HfTiSe4 [Imma]
functional: PBEsol
polycrystalline shear modulus in the Voigt-Reuss-Hill approximation: 25.01 GPa
Hill-averaged Young's modulus: 62.80 GPa
ν_VRH: 0.256
polycrystalline P-wave velocity: 3.411 km s⁻¹
speed of sound (shear waves, polycrystal): 1.954 km s⁻¹
Debye temperature Θ_D from the average sound velocity: 227.5 K

GaAl4P4As [Cm]
functional: PET-OMat-S (machine-learned potential)
polycrystalline shear modulus in the Voigt-Reuss-Hill approximation: 45.51 GPa
Hill-averaged Young's modulus: 114.3 GPa
ν_VRH: 0.255
H_V (empirical estimate): 6.872 GPa
polycrystalline P-wave velocity: 6.884 km s⁻¹
speed of sound (shear waves, polycrystal): 3.946 km s⁻¹

Nb4Co4SiGe3 [P-43m]
functional: r2SCAN
polycrystalline shear modulus in the Voigt-Reuss-Hill approximation: 111.4 GPa
Hill-averaged Young's modulus: 281.6 GPa
mixing energy relative to NbCoGe and NbCoSi in the F-43m structure: 0.277 meV atom⁻¹
ν_VRH: 0.265
polycrystalline P-wave velocity: 6.654 km s⁻¹
speed of sound (shear waves, polycrystal): 3.764 km s⁻¹

TiNi5Cu2 [I4/mmm]
functional: MACE-MPA-0 (machine-learned potential)
polycrystalline shear modulus in the Voigt-Reuss-Hill approximation: 75.29 GPa
Hill-averaged Young's modulus: 195.9 GPa
elastic constant C11: 220.6 GPa
elastic constant C12: 132.6 GPa
elastic constant C13: 135.6 GPa
elastic constant C33: 227.3 GPa

Cs2MgZnAg2S4 [C222]
functional: MACE-MPA-0+D3(BJ) (machine-learned potential)
polycrystalline shear modulus in the Voigt-Reuss-Hill approximation: 11.16 GPa
Hill-averaged Young's modulus: 28.83 GPa
maximum zone-centre vibrational frequency of the computational cell: 333.0 1/cm
mixing energy relative to CsMgAgS2 and CsZnAgS2 in the Cmme structure: -4.561 meV atom⁻¹
ν_VRH: 0.291
polycrystalline P-wave velocity: 2.940 km s⁻¹

delafossite AgInO2
functional: SevenNet-l3i5 (machine-learned potential)
polycrystalline shear modulus in the Voigt-Reuss-Hill approximation: 28.39 GPa
Hill-averaged Young's modulus: 78.47 GPa
elastic constant C11: 152.1 GPa
elastic constant C12: 71.03 GPa
elastic constant C13: 78.45 GPa
elastic constant C33: 275.3 GPa

AlS [Pnnm]
functional: PBEsol
polycrystalline shear modulus in the Voigt-Reuss-Hill approximation: 15.83 GPa
Hill-averaged Young's modulus: 40.42 GPa
ν_VRH: 0.276
polycrystalline P-wave velocity: 4.857 km s⁻¹
speed of sound (shear waves, polycrystal): 2.700 km s⁻¹
Debye temperature Θ_D from the average sound velocity: 316.8 K

Mg3La4Sc [P4/mmm]
functional: PET-OMat-S (machine-learned potential)
polycrystalline shear modulus in the Voigt-Reuss-Hill approximation: 15.95 GPa
Hill-averaged Young's modulus: 41.14 GPa
elastic constant C11: 41.93 GPa
elastic constant C12: 26.80 GPa
elastic constant C13: 29.54 GPa
elastic constant C33: 38.03 GPa

Ta5TiC5Si [Cm]
functional: PET-MAD-S 1.6 (machine-learned potential)
polycrystalline shear modulus in the Voigt-Reuss-Hill approximation: 84.57 GPa
Hill-averaged Young's modulus: 203.7 GPa
ν_VRH: 0.204

Cd2Zn3HgS5Te [P1]
functional: PET-OMat-S (machine-learned potential)
polycrystalline shear modulus in the Voigt-Reuss-Hill approximation: 22.54 GPa
Hill-averaged Young's modulus: 59.48 GPa
maximum zone-centre vibrational frequency of the computational cell: 298.5 1/cm
mixing energy relative to Cd2Zn4S5Te and Cd2Hg4S5Te in the P3 structure: -3.645 meV atom⁻¹
ν_VRH: 0.320
polycrystalline P-wave velocity: 4.070 km s⁻¹

Sc4GeTe4 [C2/m]
functional: PET-MAD-S 1.6 (machine-learned potential)
polycrystalline shear modulus in the Voigt-Reuss-Hill approximation: 34.59 GPa
Hill-averaged Young's modulus: 82.70 GPa
ν_VRH: 0.196
polycrystalline P-wave velocity: 4.182 km s⁻¹
speed of sound (shear waves, polycrystal): 2.573 km s⁻¹
Debye temperature Θ_D from the average sound velocity: 282.0 K

Ti2N2O [Cmc21]
functional: SevenNet-l3i5 (machine-learned potential)
polycrystalline shear modulus in the Voigt-Reuss-Hill approximation: 20.51 GPa
Hill-averaged Young's modulus: 57.42 GPa
ν_VRH: 0.400
polycrystalline P-wave velocity: 6.668 km s⁻¹
speed of sound (shear waves, polycrystal): 2.722 km s⁻¹
Debye temperature Θ_D from the average sound velocity: 358.4 K

Ni4GeSi3 [Cmc21]
functional: MACE-MPA-0 (machine-learned potential)
polycrystalline shear modulus in the Voigt-Reuss-Hill approximation: 70.38 GPa
Hill-averaged Young's modulus: 183.6 GPa
ν_VRH: 0.304

SrFe2O6 [P-31m]
functional: SevenNet-l3i5 (machine-learned potential)
remark: not the ground state
polycrystalline shear modulus in the Voigt-Reuss-Hill approximation: 33.07 GPa
Hill-averaged Young's modulus: 87.47 GPa
elastic constant C11: 155.5 GPa
elastic constant C12: 76.37 GPa
elastic constant C13: 55.95 GPa
elastic constant C33: 90.13 GPa

ScTiCo4Ga6 [Amm2]
functional: PBEsol
polycrystalline shear modulus in the Voigt-Reuss-Hill approximation: 41.19 GPa
Hill-averaged Young's modulus: 112.2 GPa
maximum zone-centre vibrational frequency of the computational cell: 334.3 1/cm
mixing energy relative to ScCo2Ga3 and TiCo2Ga3 in the Cmcm structure: 10.04 meV atom⁻¹
ν_VRH: 0.362
polycrystalline P-wave velocity: 5.069 km s⁻¹

BaIrRhCu [R3m]
functional: PET-OMat-S (machine-learned potential)
polycrystalline shear modulus in the Voigt-Reuss-Hill approximation: 28.25 GPa
Hill-averaged Young's modulus: 75.56 GPa
elastic constant C11: 199.1 GPa
elastic constant C12: 89.74 GPa
elastic constant C13: 21.75 GPa
elastic constant C33: 101.2 GPa

SrTl2S2 [R-3m]
functional: r²SCAN+rVV10
polycrystalline shear modulus in the Voigt-Reuss-Hill approximation: 16.96 GPa
Hill-averaged Young's modulus: 42.61 GPa
elastic constant C11: 62.78 GPa
elastic constant C12: 19.57 GPa
elastic constant C13: 21.50 GPa
elastic constant C33: 29.37 GPa

PtPdV6Si2Ge2 [Pm]
functional: PET-OMat-S (machine-learned potential)
polycrystalline shear modulus in the Voigt-Reuss-Hill approximation: 53.54 GPa
Hill-averaged Young's modulus: 145.2 GPa
maximum zone-centre vibrational frequency of the computational cell: 373.1 1/cm
mixing energy relative to PtPdV6Si4 and PtPdV6Ge4 in the Pm structure: -0.170 meV atom⁻¹
ν_VRH: 0.356
polycrystalline P-wave velocity: 5.477 km s⁻¹

MnAgIn2Se4 [I-42m]
functional: MACE-MPA-0 (machine-learned potential)
polycrystalline shear modulus in the Voigt-Reuss-Hill approximation: 6.58 GPa
Hill-averaged Young's modulus: 18.58 GPa
elastic constant C11: 41.80 GPa
elastic constant C12: 32.45 GPa
elastic constant C13: 32.03 GPa
elastic constant C33: 41.93 GPa

Zr3Cu4Al2 [C2/m]
functional: MACE-MPA-0 (machine-learned potential)
polycrystalline shear modulus in the Voigt-Reuss-Hill approximation: 46.75 GPa
Hill-averaged Young's modulus: 122.2 GPa
ν_VRH: 0.307
polycrystalline P-wave velocity: 5.056 km s⁻¹
speed of sound (shear waves, polycrystal): 2.670 km s⁻¹
Debye temperature Θ_D from the average sound velocity: 350.0 K

NaSnF2Cl [P21/m]
functional: PET-MAD-S 1.6 (machine-learned potential)
polycrystalline shear modulus in the Voigt-Reuss-Hill approximation: 8.86 GPa
Hill-averaged Young's modulus: 24.02 GPa
ν_VRH: 0.355
polycrystalline P-wave velocity: 3.253 km s⁻¹
speed of sound (shear waves, polycrystal): 1.542 km s⁻¹
Debye temperature Θ_D from the average sound velocity: 193.0 K

BaIrPtS5O [P1]
functional: SevenNet-0 (machine-learned potential)
polycrystalline shear modulus in the Voigt-Reuss-Hill approximation: 14.23 GPa
Hill-averaged Young's modulus: 39.05 GPa
maximum zone-centre vibrational frequency of the computational cell: 570.0 1/cm
ν_VRH: 0.372
polycrystalline P-wave velocity: 3.473 km s⁻¹
speed of sound (shear waves, polycrystal): 1.568 km s⁻¹

La3FeGa3Ge2 [P-62m]
functional: PET-OMat-S (machine-learned potential)
polycrystalline shear modulus in the Voigt-Reuss-Hill approximation: 37.95 GPa
Hill-averaged Young's modulus: 95.20 GPa
elastic constant C11: 90.41 GPa
elastic constant C12: 37.67 GPa
elastic constant C13: 53.57 GPa
elastic constant C33: 127.3 GPa

Ta8Mo [I4/mmm]
functional: EAM (force field)
polycrystalline shear modulus in the Voigt-Reuss-Hill approximation: 71.01 GPa
Hill-averaged Young's modulus: 190.3 GPa
elastic constant C11: 269.4 GPa
elastic constant C12: 162.5 GPa
elastic constant C13: 163.0 GPa
elastic constant C33: 264.0 GPa

Co5NiCu10 [Amm2]
functional: EAM (force field)
polycrystalline shear modulus in the Voigt-Reuss-Hill approximation: 60.72 GPa
Hill-averaged Young's modulus: 157.4 GPa
maximum zone-centre vibrational frequency of the computational cell: 295.9 1/cm
mixing energy relative to Ni3Cu5 and Co3Cu5 in the Fmmm structure: 0.165 meV atom⁻¹
ν_VRH: 0.296
polycrystalline P-wave velocity: 4.852 km s⁻¹

Mg2ZrTiO6 [P21/c]
functional: MACE-MPA-0 (machine-learned potential)
polycrystalline shear modulus in the Voigt-Reuss-Hill approximation: 85.71 GPa
Hill-averaged Young's modulus: 220.0 GPa
maximum zone-centre vibrational frequency of the computational cell: 738.0 1/cm
ν_VRH: 0.283
polycrystalline P-wave velocity: 8.131 km s⁻¹
speed of sound (shear waves, polycrystal): 4.472 km s⁻¹

MgCd3HgO5 [Cm]
functional: MACE-MPA-0 (machine-learned potential)
polycrystalline shear modulus in the Voigt-Reuss-Hill approximation: 37.02 GPa
Hill-averaged Young's modulus: 100.4 GPa
maximum zone-centre vibrational frequency of the computational cell: 396.0 1/cm
ν_VRH: 0.356
polycrystalline P-wave velocity: 4.527 km s⁻¹
speed of sound (shear waves, polycrystal): 2.143 km s⁻¹

La3CrO [Pm-3m]
functional: MACE-MPA-0 (machine-learned potential)
polycrystalline shear modulus in the Voigt-Reuss-Hill approximation: 19.74 GPa
Hill-averaged Young's modulus: 52.22 GPa
elastic constant C11: 68.10 GPa
elastic constant C12: 39.59 GPa
elastic constant C44: 24.55 GPa
ν_VRH: 0.323

RbTeS2 [P1]
functional: r2SCAN
polycrystalline shear modulus in the Voigt-Reuss-Hill approximation: 6.55 GPa
Hill-averaged Young's modulus: 17.30 GPa
maximum zone-centre vibrational frequency of the computational cell: 471.8 1/cm
ν_VRH: 0.322
polycrystalline P-wave velocity: 2.689 km s⁻¹
speed of sound (shear waves, polycrystal): 1.379 km s⁻¹

cubic antiperovskite Ba3SnO
functional: MACE-MPA-0 (machine-learned potential)
polycrystalline shear modulus in the Voigt-Reuss-Hill approximation: 24.14 GPa
Hill-averaged Young's modulus: 60.39 GPa
elastic constant C11: 73.85 GPa
elastic constant C12: 23.67 GPa
elastic constant C44: 23.53 GPa
ν_VRH: 0.251

BaBi2F12 [P-1]
functional: SevenNet-l3i5+D3(BJ) (machine-learned potential)
polycrystalline shear modulus in the Voigt-Reuss-Hill approximation: 10.71 GPa
Hill-averaged Young's modulus: 26.90 GPa
ν_VRH: 0.255

LaIrPtSi2 [P4/nmm]
functional: PET-OMAD-S (machine-learned potential)
polycrystalline shear modulus in the Voigt-Reuss-Hill approximation: 70.55 GPa
Hill-averaged Young's modulus: 183.8 GPa
elastic constant C11: 241.8 GPa
elastic constant C12: 122.2 GPa
elastic constant C13: 113.5 GPa
elastic constant C33: 220.0 GPa